Calculated properties

According to r2SCAN, the Ru(Si) defect in Ni3Si in Pm-3m (remark: not checked against measurements) has a solution energy of Ru relative to bulk Ru and bulk Si of 3.09 eV. According to PBEsol on r²SCAN geometries, interstitial Os in RuSi in Pm-3m (remark: not checked against measurements; it pushes an atom of Ru off its site) has a heat of solution of Os from bulk osmium of 7.91 eV. According to HSE06, the Ge(Zn) defect in zinc blende ZnSe in F-43m (net spin moment: 0 μB for charge +2, 1 μB for charge +1) has a (2+/+) CTL above the VBM of 1.13 eV and a (2+/+) CTL below the CBM of 1.30 eV. At the PBE0-D3(BJ)//ωB97X-D3(BJ) level, the gas-phase dissociative electron attachment e⁻ + La(NMe2)2(OH) → La(NMe2)(OH)⁻ + NMe2 (remark: not checked against measurements) shows a thermochemical threshold at 0 K of 2.67 eV. According to r²SCAN ΔSCF on r²SCAN+rVV10 geometries, a C atom (bonded to 3 H and Al, and to Al of the surface) of intact adsorbed AlMeCl2 on clean (0001) face of Al2O3 in the alpha phase (adsorbed at a surface density of 0.73 × 10¹⁴ per cm²) (remark: its lab check passed, but had no case like this) has a C 1s core ionization energy (relative to the vacuum level of the surface with no adsorbate, calibrated using one experimental peak) of 289.56 eV. At the r²SCAN on HSE06 geometries level, Cl(O)–Nb(Zr) in monoclinic ZrO2 in P21/c (charge -1, spin 1/2, on the O site with 3 Zr at a mean 2.09 Å, about C1 symmetry, nucleus: Zr with 7 O at 2.11 to 2.31 Å, 3.02 Å from the atom with the most spin) shows a Voronoi spin population of the atom of -0.038 electrons. At the r²SCAN ΔSCF on r²SCAN+rVV10 geometries level, a C atom (bonded to N and 3 C) of intact adsorbed tBuNH2 on bare Mo(110) surface (adsorbed at a surface density of 0.89 × 10¹⁴ per cm²) (remark: not checked against measurements) shows a core-level C 1s binding-energy shift (relative to C bonded to N and 3 C in gaseous tBuNH2, after adding the adsorbate-free surface's work function) of -0.16 eV, an initial-state part of the C 1s shift (relative to C bonded to N and 3 C in gaseous tBuNH2, after adding the adsorbate-free surface's work function) of 1.89 eV and a final-state (screening) part of the C 1s shift (relative to C bonded to N and 3 C in gaseous tBuNH2, after adding the adsorbate-free surface's work function) of -2.05 eV. According to transition-state theory with Eckart tunneling on ωB97M-V//ωB97X-D3(BJ), the gas-phase protonolysis of the Cp ligand of Rh(cod)Cp by PH3, forming Rh(PH2)(cod) and CpH (cod: 1,5-cyclooctadiene) (remark: this method missed its lab check on rates) has a log10 of the per-collision reaction probability at 100 °C in the high-pressure limit of -23.0, a log10 of the per-collision reaction probability at 200 °C in the high-pressure limit of -19.1, a log10 of the per-collision reaction probability at 300 °C in the high-pressure limit of -16.6 and a log10 of the per-collision reaction probability at 400 °C in the high-pressure limit of -14.8. According to PBEsol with a finer k-mesh on r²SCAN+rVV10 geometries, an MFM capacitor at V = 0 (film: Pca21 Hf0.5Zr0.5O2 (001), both electrodes: RuO2 (100) with O termination) (8 cation planes thick, ordered alloy, rutile RuO2 strained to fit the film, abrupt single-domain model, polarization counted from cubic fluorite, with 1 O added for each outermost cation at its top interface, polarized toward the top interface) (remark: the same calculation in HSE06 missed its lab check; carriers spilled into the film in r2SCAN+rVV10, so barriers and fields reflect a pinned band edge, not the interface) has an n-type SBH (polarization away from the interface) of 3.13 eV, an electron injection barrier at the electrode to which the polarization points of 4.57 eV, a φ_Bp at the interface where P points from the electrode into the film of 0.97 eV and a Schottky barrier for holes Φ_Bp (P toward the contact) of -0.47 eV. At the HISS level, Ca(Hf)–F(i) in monoclinic HfO2 (total spin moment of 1 μB in the -2 charge state and 0 μB in the -3 charge state, with a metastable structure in the -3 charge state) (remark: one charge is never the lowest (negative U); the host also self-traps holes; from an extrapolated curve; such barriers missed their lab check, and real ones can be far lower) shows a classical hole-capture energy barrier from the crossing of the configuration-coordinate curves, initial charge -3 of 0.33 eV. At the ωB97M-V/C-PCM//B3LYP-D4 level, the aqueous cleavage of the Si-N bond of SiF3-N(CH3)2 (a cluster model of SiCN) by OH⁻ (3 further explicit waters, etchant at 1 mol/L, associative path) (remark: this method missed its lab check) shows a Gibbs free energy of the third intermediate (adduct) relative to the separated reactants at 25 °C of -73.7 kJ mol⁻¹ and a product-complex free energy at 25 °C, referenced to the free reactants of -121.3 kJ mol⁻¹. According to LAK on r²SCAN geometries, GaN (space group P63mc) doped with 2.7×10²¹ cm⁻³ Zr (6.25% of the Ga sublattice) (periodic charge-neutral doping, pristine r2SCAN lattice constants, SOC not included) (remark: not checked against measurements; one dopant per cell can't show mixed charge states; dopant states pin the Fermi level, so the carrier count is an estimate) has a number of free electrons per dopant atom of 0.62. According to rev-vdW-DF2, the reaction Al(CH3CH(CH2)CH3)2(MeCp)* → Al(CH3CH(CH2)CH3)2* + (MeCp)* on Al-terminated D023-ZrAl3(110) (remark: this method puts whole depositions too far uphill) has a ΔE_rxn (species adsorbed separately) of -0.73 eV. According to B3LYP-D4/C-PCM, the intermediate in the aqueous cleavage of the Si-O bond of Si(OH)3-OH by OH⁻ (1 further explicit water, etchant at 1 mol/L, associative path; at this point: adduct) has a d(Si–O) for the bond to the leaving group of 1.781 Å. According to PBE0-D3(BJ)/SMD//B3LYP-D4, the aqueous cleavage of the Si-O bond of Si(OH)2-O in the ring Si(OH)2O(SiH2O) (a cluster model of strained SiO2) by two HF (with 3 extra waters treated explicitly, 1 mol L⁻¹ preassembled etchant, via an associative path other than the lowest path identified) (remark: this method missed its lab check) has a Gibbs energy of activation at 25 °C taken as the largest increase from the reactants or any preceding minimum of 39.6 kJ mol⁻¹. At the r²SCAN on a learned potential's geometries level, an added boron atom in amorphous Ta4N5 (averaged over cells) (remark: the chain of hops may not join up in DFT; a learned potential made the glass) shows a mean hop length along the easiest endless path of 1.2 Å. According to r²SCAN on HSE06 geometries, Hf on Al's site next to Hf on Al's site in wurtzite AlN in P63mc (charge 0, spin 1, about Cs symmetry, nucleus: Al with 4 N at 1.80 to 1.90 Å, 3.28 Å from the atom with the most spin) (remark: the ground state is unsure) has a ²⁷Al quadrupolar coupling constant of 3.38 MHz and a Voronoi spin population of the atom of 0.020 electrons. According to r²SCAN+rVV10, the etch step (*Ge)(*Si)(*SiH)Ge(OH) + H2O(g) → (*Si)(*SiH)Ge(OH)2 + *GeH (H2O breaking the Ge-Ge back bond) on Si0.5Ge0.5(100)-(2×1), with one H on each dimer atom (at the Ge that starts bonded to O at 1.81, Si at 2.40, Si at 2.47 and Ge at 2.45 Å, whose 2.45 Å bond breaks, 1.22 nm² cell) (remark: its k-points omit Γ, so the gap may be too wide; one random arrangement of the alloy) has a computed band gap of the thin slab before the reaction step, including surface states of 1.65 eV, a computed energy gap E_g of the thin slab with its surface states at the transition state of 1.53 eV and a computed bandgap of the thin slab with surface states in the adsorbed-product configuration of 1.77 eV. At the HSE06 on r²SCAN geometries level, a Zn atom (bonded to 3 O and 1 H; to 4 O without the defect; 1.73 Å from the defect) at an O vacancy holding two H (charge +2; as one H on metal and a hydroxyl; the missing O was bonded to 1 Ga and 3 Zn; nearest metals Ga at 1.7 Å, Zn at 2.1 Å, Zn at 2.1 Å, Zn at 2.3 Å and Zn at 3.4 Å) in amorphous GaZnO_x (Ga/Zn = 1/5) (remark: such values missed their lab check; a learned potential made the glass) shows a ⁶⁷Zn quadrupolar coupling constant C_Q of -18.7 MHz. According to PBEsol on HSE06 geometries, the Li(C) defect in C in Fd-3m (charge +1, spin 1, about C3v symmetry, nucleus: C with 4 C at 1.47 to 1.55 Å, 1.47 Å from the atom with the most spin, mean of 6 alike) (remark: may be spin-contaminated) has an A_iso(¹³C) of -5.42 MHz, an axial component b of the carbon-13 hyperfine tensor (A∥ = a + 2b) of 1.29 MHz and a Voronoi spin population of the atom of 0.015 electrons. According to PBEsol, the band of the skeletal bend at N bonded to two C, Ge and Hf (mixed with the Ge-N stretch of N bonded to two C, Ge and Hf; skeletal bend at Hf bonded to two Ge and three N; the 2nd highest in wavenumber of 3 such; 3 modes per cell) at the reacting site after the step Hf(NEtMe)4 → Hf(NEtMe)3* + NEtMe* on p(2×2) buckled-dimer reconstruction of clean Ge(100) (cell covering 1.3 square nanometres) (remark: not checked against measurements; another conformer than in r2SCAN+rVV10; the product may have lower forms) has an infrared intensity I_⊥ (per cell, field perpendicular to the surface plane) of 7.8 km/mol. According to B3LYP-D4/C-PCM with 12 explicit outer waters, [PtCl(OH)2(H2O)]⁻(aq) (singlet with a square-planar ligand arrangement) has a mean bond length ⟨Pt–Cl⟩ of 2.360 Å, a Pt–O(H) bond length (avg.) of 2.021 Å, a mean Pt–O(aqua) distance of 2.091 Å, a number of H-bonds donated to outer-shell waters of 3 and a number of hydrogen bonds accepted from outer-sphere water molecules of 7. At the r²SCAN-D4//rev-vdW-DF2 level, solid C12H27S3Sb (SMILES CC(C)(C)[S][Sb]([S]C(C)(C)C)[S]C(C)(C)C) (molecular crystal, space group P63, 2 formula units per primitive cell, an ordered model of a disordered crystal) (remark: the same calculation in rev-vdW-DF2 missed its lab check on differences between like compounds; melting and decomposition are ignored) shows a common logarithm of the equilibrium vapor pressure in Pa at 25 °C of -0.9, a common logarithm of the equilibrium vapor pressure in Pa at 100 °C of 2.8, a common logarithm of the equilibrium vapor pressure in Pa at 150 °C of 4.6, a common logarithm of the equilibrium vapor pressure in Pa at 200 °C of 5.9 and a temperature at which the vapour pressure of the solid reaches 1 Torr of 356 K. At the RPBE level, Mg in the symmetric tilt Σ3(112)/[1-10] GB of fcc Ir (one solute per 0.72 nm² of boundary area) (remark: only its sign in r2SCAN was checked against measurements) shows an effect of solute on work of separation, per solute atom, Rice-Wang (positive = cohesion-enhancing, negative = embrittling), ground-state solute site on either fracture surface of -1.06 eV. According to r2SCAN, Na(Zn)–Li(i) in wurtzite ZnO in P63mc (charge 0, Cs symmetry, local vibrational mode: the highest of 2) (remark: the structure may be metastable in r2SCAN) has a fraction of the mode's kinetic energy localized on the defect's Li atom of 0.62, a mode kinetic energy fraction on O at 1.86 Å from the defect Li atom (higher value of 2 such neighbors) of 0.15, a fraction of the mode's kinetic energy on an O atom 1.86 Å from the defect's Li (smaller fraction of 2 such atoms) of 0.13 and an angle between the c axis and the displacement of the defect Li atom of 90 degrees. At the rev-vdW-DF2//r²SCAN+rVV10 level, the etch reaction LiF(s) + CH3SH(g) → Li(SCH3)(g) + HF(g) of bulk LiF in Fm-3m (remark: only r2SCAN+rVV10 has a lab check's verdict) shows an energy of the overall reaction per atom removed of 3.59 eV. At the PBEsol ΔSCF on HSE06+D3(BJ) geometries level, a Hf atom (bonded to 5 O at 2.00 to 2.29 Å and 1 Hf at 3.79 Å; 2.0 Å from the defect's centre; 5.5 Å into the amorphous HfO2 from the interface) at an O vacancy (charge 0; 4.2 Å into the amorphous HfO2 from the interface) in a stack of a-HfO2/1L-WS2 heterostructure (remark: atoms' shifts narrowly missed their lab check; one small model of the interface; the frozen core made Hf's shifts 21% too large in test molecules) shows a ΔE_B(Hf 4f) referenced to the average line position inside the a-HfO2 layer without the defect of -0.59 eV, a Hf 4f ΔBE (initial-state part, ref. mean BE inside a-HfO2 without the defect) of -0.19 eV and a core-hole screening part of the hafnium 4f XPS peak shift from the mean position inside the defect-free amorphous HfO2 layer of -0.40 eV. According to HSE06, a lone Pt adatom on free-standing Cairo-pentagonal monolayer PdSe2 (remark: such values missed their lab check) has a (-/2-) CTL above the VBM of 2.69 eV, a (-/2-) CTL below the CBM of -0.47 eV and a (-1/-2) charge transition level relative to the vacuum level of -3.29 eV. According to TASK, an O vacancy near the interface of monoclinic ZrO2(001) on amorphous SiO2 (1.9 Å into the amorphous SiO2 from interface 2, at a site bonded to 2 Si) (remark: one site in one model; a metastable level in HSE06; not converged with the cell's size; the same calculation in HSE06 missed its lab check) has a (+2/+1) charge transition level above the VBM of monoclinic ZrO2 of 3.23 eV. At the r2SCAN level, an As dangling bond (backed by two Ga) with added NH2 near the interface of Al2O3 on As-terminated GaAs(001) (0.7 Å into the GaAs from interface 1, the upper As-terminated (001) face of GaAs against Al2O3) (remark: one site in one model; the site was built around H, so may be tight; a lower structure may be missing; the passivant also bonds to other atoms; a nearby site is lower; a lower state of another sort isn't counted; not checked against measurements) shows a passivation reaction energy (negative = exothermic) with N2 and H2 molecules as reservoirs, E_F at mid-gap of GaAs of -0.98 eV and a passivation reaction energy (negative if exothermic) from NH3, releasing 1/2 H2, Fermi level at mid-gap of GaAs of 0.01 eV. According to r²SCAN+rVV10, supported Zn_2 cluster on bare β-phase Mo2N(001) (lowest-energy structure found, unreacted with the surface) (remark: this method missed its lab check; the slab's magnetism may be an artefact) has a per-atom dissociation energy of the supported cluster into isolated adatoms of -0.19 eV, a detachment energy of one atom to an isolated adatom of -0.39 eV, a formation energy per atom with respect to bulk metal of 0.08 eV and an E_b/n relative to isolated gas-phase atoms (positive = bound) of 1.60 eV. According to HSE06 ΔSCF on r²SCAN geometries, an O atom (neighbours Ga at 1.81 Å (which has 4 O), Ga at 1.88 Å (5 O), In at 2.14 Å (6 O)) in amorphous In-Ga oxide (In:Ga = 1:2) (defect-free, quenched sample 6) (remark: not checked against measurements; a learned potential made the glass) has an O 1s core-level binding energy shift relative to the O average in the defect-free film of -0.38 eV.